DFT results

crystal & symmetry & functional & V/N [A^3/atom] \\
\hline
ZrCoGa & P-62m & r2SCAN meta-GGA & 15 \\
TiRe3 & P63/mmc, hexagonal & r2SCAN meta-GGA & 15 \\
Fe9Ga7O24 & P1, triclinic & r2SCAN meta-GGA & 10 \\
Ba2Bi2O5 & P21/c, monoclinic & r2SCAN+rVV10 & 18 \\